Simulation summary

Crystal & Space group & Method & Static permittivity & experimental value \\
\hline
BeHfF6 & P1, triclinic & r2SCAN & 6 & - \\
Ca2TiO4 & Pnma, orthorhombic & r2SCAN & 8 & - \\
LiAl(CN2)2 & C2/m, monoclinic & r2SCAN+rVV10 & 9 & - \\
plumbous iodide & Pnnm, orthorhombic & r2SCAN+rVV10 & 22 & PbI2 (P-3m1): static permittivity = 21 (298 K) \\